Simulation summary

With DFT-LDA, we obtain for P_C (site 2 of 2) in C2LiO2 (C2/m) (1 out of 20) a calculated E_gap (HOMO-LUMO) of 0.457 eV.
With DFT-LDA, we obtain for neutral Vac_Ge in ordered Sn0.5Ge0.25Si0.25 (I-42d) (cell size N_atoms = 32) a calculated E_gap (HOMO-LUMO) of 0.000 eV.
Calculations on neutral Vac_Ga (site 2 of 3) in ordered In0.125Ga0.625Al0.25N (C222) (cell size N_atoms = 32) with DFT (r2SCAN) yield a calculated E_gap (HOMO-LUMO) of 0.564 eV.
Calculations on Eu_K in BaCoH6K (F-43m) (1 out of 8) with hybrid DFT (HSE06) yield a calculated E_gap (HOMO-LUMO) of 0.000 eV.